Simulation summary

formula  symmetry  case  theory  result
tetragonal In₂ZnLaAg  I4mm  -  DFT (PBEsol)  lowest optical phonon frequency at Γ (imaginary shown as negative) 68.43 cm^-1; e-ph resistivity at 300 K (I ∥ ab) 19.82 μΩ·cm; phonon resistivity ρ_ph parallel to c at T = 300 K 32.95 μΩ·cm; λ_e-ph 0.460; electron mean free path at 300 K 6.653 nm
cubic TaAlCa₂O₆  Fm3̄m  -  SevenNet-0+D3(BJ) (machine-learned potential)  lowest optical phonon frequency at Γ (imaginary shown as negative) -198.0 cm^-1
tetragonal CuAg₂SbTe₄  I4̄2m  -  PET-OMat-S (machine-learned potential)  lowest optical phonon frequency at Γ (imaginary shown as negative) 14.51 cm^-1
tetragonal Ni₄Hf  I4/m  on the lattice of TaNi4  r2SCAN meta-GGA  lowest optical phonon frequency at Γ (imaginary shown as negative) 161.4 cm^-1